DFT results

## gaseous SnCp, name: (cyclopentadienyl)tin
ωB97M-V//ωB97X-D3(BJ) results
change in the cation's energy on relaxing from the neutral's geometry: -0.80 eV
change in the anion's energy on relaxing from the neutral's geometry (the anion is rearranged): -0.43 eV

## gaseous OsOCl, name: chlorooxoosmium
ωB97M-V//ωB97X-D3(BJ) results
remark: a ground state's spin is unsure
change in the cation's energy on relaxing from the neutral's geometry: -0.06 eV

## gaseous BaCl2, name: barium dichloride
ωB97M-V//ωB97X-D3(BJ) results
change in the cation's energy on relaxing from the neutral's geometry: -1.16 eV
change in the anion's energy on relaxing from the neutral's geometry: -0.11 eV

## gaseous GeClBr3, name: tribromochlorogermane
ωB97M-V//ωB97X-D3(BJ) results
change in the cation's energy on relaxing from the neutral's geometry: -0.67 eV
change in the anion's energy on relaxing from the neutral's geometry: -1.05 eV

## gaseous Si(SH)4, name: tetrakis(sulfanyl)silane
ωB97M-V//ωB97X-D3(BJ) results
change in the cation's energy on relaxing from the neutral's geometry: -0.71 eV

## gaseous CHF2CH2, name: 2,2-difluoroethyl radical
ωB97M-V//ωB97X-D3(BJ) results
change in the cation's energy on relaxing from the neutral's geometry (the cation is rearranged): -2.77 eV
change in the anion's energy on relaxing from the neutral's geometry (the anion is in loosely held pieces): -1.07 eV

## gaseous BiCl2, name: bismuth dichloride
ωB97M-V//ωB97X-D3(BJ) results
change in the cation's energy on relaxing from the neutral's geometry: -0.11 eV
change in the anion's energy on relaxing from the neutral's geometry: -0.35 eV

## gaseous RuBr(CO)3, name: bromotricarbonylruthenium
ωB97M-V//ωB97X-D3(BJ) results
change in the cation's energy on relaxing from the neutral's geometry: -1.03 eV
change in the anion's energy on relaxing from the neutral's geometry: -0.19 eV

## gaseous Ga(CF3)2, name: bis(trifluoromethyl)gallium
ωB97M-V//ωB97X-D3(BJ) results
change in the cation's energy on relaxing from the neutral's geometry: -1.20 eV
change in the anion's energy on relaxing from the neutral's geometry: -0.62 eV

## gaseous SnCl3, name: tin trichloride
ωB97M-V//ωB97X-D3(BJ) results
change in the cation's energy on relaxing from the neutral's geometry: -0.99 eV
change in the anion's energy on relaxing from the neutral's geometry: -0.77 eV

## gaseous InBr2, name: indium dibromide
ωB97M-V//ωB97X-D3(BJ) results
change in the cation's energy on relaxing from the neutral's geometry: -0.96 eV
change in the anion's energy on relaxing from the neutral's geometry: -0.59 eV

## gaseous ZnMe(hmds), name: (bis(trimethylsilyl)amido)(methyl)zinc
ωB97M-V//ωB97X-D3(BJ) results
change in the cation's energy on relaxing from the neutral's geometry: -0.47 eV

## gaseous HfF2(OH)2, name: difluorodihydroxohafnium
ωB97M-V//ωB97X-D3(BJ) results
change in the cation's energy on relaxing from the neutral's geometry: -0.80 eV

## gaseous AsOI2, name: diiodooxoarsenic
ωB97M-V//ωB97X-D3(BJ) results
change in the cation's energy on relaxing from the neutral's geometry (the cation is rearranged): -1.34 eV
change in the anion's energy on relaxing from the neutral's geometry: -0.58 eV

## gaseous TaCl(NH2), name: amidochlorotantalum
ωB97M-V//ωB97X-D3(BJ) results
remark: a ground state's spin is unsure; spin-contaminated
change in the cation's energy on relaxing from the neutral's geometry: -0.27 eV
change in the anion's energy on relaxing from the neutral's geometry: -0.11 eV

## gaseous Rh(NMe2)3, name: tris(dimethylamido)rhodium
ωB97M-V//ωB97X-D3(BJ) results
remark: a structure keeps a stray imaginary mode
change in the cation's energy on relaxing from the neutral's geometry: -0.05 eV

## gaseous MgF2, name: magnesium difluoride
ωB97M-V//ωB97X-D3(BJ) results
change in the cation's energy on relaxing from the neutral's geometry: -0.81 eV
change in the anion's energy on relaxing from the neutral's geometry: -0.28 eV

## gaseous Ga(iPr), name: isopropylgallium
ωB97M-V//ωB97X-D3(BJ) results
change in the cation's energy on relaxing from the neutral's geometry: -0.31 eV

## gaseous Co(C2H4)2, name: bis(ethylene)cobalt
ωB97M-V//ωB97X-D3(BJ) results
remark: spin-contaminated
change in the cation's energy on relaxing from the neutral's geometry: -0.29 eV

## gaseous SiF(OMe), name: fluoro(methoxo)silicon
ωB97M-V//ωB97X-D3(BJ) results
change in the cation's energy on relaxing from the neutral's geometry: -0.65 eV

## gaseous IrH(PF3)2, name: hydridobis(trifluorophosphine)iridium
ωB97M-V//ωB97X-D3(BJ) results
change in the cation's energy on relaxing from the neutral's geometry: -1.16 eV
change in the anion's energy on relaxing from the neutral's geometry: -0.65 eV

## gaseous SnH2Ph, name: dihydrido(phenyl)tin
ωB97M-V//ωB97X-D3(BJ) results
change in the cation's energy on relaxing from the neutral's geometry: -0.81 eV
change in the anion's energy on relaxing from the neutral's geometry: -0.57 eV

## gaseous ZnI2, name: zinc diiodide
ωB97M-V//ωB97X-D3(BJ) results
change in the cation's energy on relaxing from the neutral's geometry: -0.10 eV
change in the anion's energy on relaxing from the neutral's geometry: -0.96 eV

## gaseous ZrCp(NMe2)3, name: (cyclopentadienyl)tris(dimethylamido)zirconium
ωB97M-V//ωB97X-D3(BJ) results
change in the cation's energy on relaxing from the neutral's geometry: -0.49 eV

## gaseous OsMe3, name: trimethylosmium
ωB97M-V//ωB97X-D3(BJ) results
change in the cation's energy on relaxing from the neutral's geometry: -0.11 eV
change in the anion's energy on relaxing from the neutral's geometry: 0.00 eV

## gaseous Ga(hfac), name: (hexafluoroacetylacetonato)gallium
ωB97M-V//ωB97X-D3(BJ) results
change in the cation's energy on relaxing from the neutral's geometry: -0.81 eV
change in the anion's energy on relaxing from the neutral's geometry: -0.51 eV

## gaseous NFBr, name: bromofluoronitrogen
ωB97M-V//ωB97X-D3(BJ) results
change in the cation's energy on relaxing from the neutral's geometry: -0.31 eV
change in the anion's energy on relaxing from the neutral's geometry (the anion is in loosely held pieces): -0.56 eV

## gaseous Ga(OH2), name: aquagallium
ωB97M-V//ωB97X-D3(BJ) results
change in the cation's energy on relaxing from the neutral's geometry: -0.10 eV

## gaseous OsH4, name: osmium tetrahydride
ωB97M-V//ωB97X-D3(BJ) results
change in the cation's energy on relaxing from the neutral's geometry: -0.68 eV
change in the anion's energy on relaxing from the neutral's geometry: -0.52 eV

## gaseous SnMeBr3, name: tribromo(methyl)tin
ωB97M-V//ωB97X-D3(BJ) results
change in the cation's energy on relaxing from the neutral's geometry: -0.83 eV
change in the anion's energy on relaxing from the neutral's geometry: -1.33 eV

## gaseous Ni(CO)3(SMe2), name: tricarbonyl(dimethyl sulfide)nickel
ωB97M-V//ωB97X-D3(BJ) results
change in the cation's energy on relaxing from the neutral's geometry: -0.56 eV

## gaseous InMe2(iBu), name: isobutyldimethylindium
ωB97M-V//ωB97X-D3(BJ) results
change in the cation's energy on relaxing from the neutral's geometry: -1.02 eV